Simulation summary

crystal  symmetry  system  functional  remark  result
Pca2₁ ZrO2 with 6.25% In on cation sites, compensated by vacancies on 1.56% of O sites  -  (001) epitaxial film, +2% biaxial strain, alloy modeled by one Zr30In2O63 SQS  r2SCAN+rVV10  -  density 5.889 g/cm³; effective polar phonon frequency 282 cm-1
wurtzite-structure GaN with 8.33% of its cation sites occupied by Lu  -  (0001) epitaxial film, -2% biaxial strain, alloy modeled by one Ga44Lu4N48 SQS  r2SCAN+rVV10  -  density 6.754 g/cm³; effective polar phonon frequency (perpendicular to c) 569 cm-1; effective polar phonon frequency (along c) 536 cm-1
wurtzite-structure GaN with 2.08% of its cation sites occupied by B  -  fully relaxed Ga47BN48 supercell, one special quasi-random structure  r2SCAN+rVV10  -  density 6.132 g/cm³; effective polar phonon frequency (perpendicular to c) 559 cm-1; effective polar phonon frequency (along c) 538 cm-1
polar orthorhombic (Pca21) HfO2 with Ti on 12.5% of the cation sites  -  (111) film at -2% biaxial strain, one quasi-random Hf28Ti4O64 cell  r2SCAN+rVV10  -  density 10.162 g/cm³; effective polar phonon frequency 314 cm-1
wurtzite-structure AlN with 8.33% of its cation sites occupied by Lu  -  (0001) epitaxial film, +1% biaxial strain, alloy modeled by one Al44Lu4N48 SQS  r2SCAN+rVV10  -  density 4.046 g/cm³; effective polar phonon frequency (perpendicular to c) 636 cm-1; effective polar phonon frequency (along c) 567 cm-1
tetragonal (P42/nmc) ZrO2 with Sn on 3.12% of the cation sites and uncompensated vacancies on 3.12% of the O sites  -  stress-free, one quasi-random Zr31SnO62 cell  r2SCAN+rVV10  -  density 6.077 g/cm³; effective polar phonon frequency 217 cm-1
t-phase HfO2 (P42/nmc) with 6.25% Al (cation-site basis) and 1.56% compensating O vacancies (O-site basis)  -  epitaxial constraint: polar phase (111), biaxial strain +2%, orientation of lowest energy for this phase, 1 SQS, Hf30Al2O63  r2SCAN+rVV10  the tetragonal cell is distorted, and is tetragonal only on average  density 9.926 g/cm³; effective polar phonon frequency 211 cm-1
solid Lu(C2H12B2N)3(thf) (C2H12B2N has SMILES [BH3-][N+]([BH3-])(C)C)  -  molecular crystal, space group P21/c, 4 formula units per primitive cell  rev-vdW-DF2  -  density 1.453 g/cm³; lattice constant along the unique axis 10.729 Å
t-phase Hf0.5Zr0.5O2 (P42/nmc) with 3.12% Sr (cation-site basis) and 1.56% compensating O vacancies (O-site basis)  -  epitaxial constraint: polar phase (001), biaxial strain +1%, orientation of lowest energy for this phase, 1 SQS, Zr16Hf15SrO63  r2SCAN+rVV10  the tetragonal cell is distorted, and is tetragonal only on average  density 7.893 g/cm³; effective polar phonon frequency 225 cm-1
wurtzite-structure AlN with 16.7% of its cation sites occupied by Lu  -  (0001) epitaxial film, -3% biaxial strain, alloy modeled by one Al40Lu8N48 SQS  r2SCAN+rVV10  -  density 5.034 g/cm³; effective polar phonon frequency (perpendicular to c) 659 cm-1; effective polar phonon frequency (along c) 593 cm-1
MoSi2  I4/mmm  randomly placed interstitial H atoms, 12.2 per 100 lattice sites  DFT (PBEsol)  -  density 6.16 g/cm³; volume change from the perfect crystal with as many sites (uncertain by 0.5 points or more) 3.2 %
wurtzite ZnO with Mg on 50% of the cation sites  -  (0001) film at -3% biaxial strain, one quasi-random Zn24Mg24O48 cell  r2SCAN+rVV10  -  density 4.443 g/cm³; effective polar phonon frequency (perpendicular to c) 482 cm-1; effective polar phonon frequency (along c) 466 cm-1
t-phase Hf0.5Zr0.5O2 (P42/nmc) with 6.25% Sr (cation-site basis) and 3.12% compensating O vacancies (O-site basis)  -  epitaxial constraint: polar phase (001), biaxial strain 0%, orientation of lowest energy for this phase, 1 SQS, Hf15Zr15Sr2O62  r2SCAN+rVV10  the tetragonal cell is distorted, and is tetragonal only on average  density 7.965 g/cm³; effective polar phonon frequency 251 cm-1
polar orthorhombic (Pca21) HfO2 with Sc on 3.12% of the cation sites and Nb on 3.12% of the cation sites  -  stress-free, one quasi-random Hf30ScNbO64 cell  r2SCAN+rVV10  -  density 10.242 g/cm³; effective polar phonon frequency 310 cm-1
tetragonal (P42/nmc) HfO2  -  stress-free  r2SCAN+rVV10  -  density 10.606 g/cm³; effective polar phonon frequency 146 cm-1
Pca2₁ HfO2 with 3.12% Ba on cation sites, compensated by vacancies on 1.56% of O sites  -  (111) epitaxial film, -2% biaxial strain, alloy modeled by one Hf31BaO63 SQS  r2SCAN+rVV10  -  density 10.631 g/cm³; effective polar phonon frequency 318 cm-1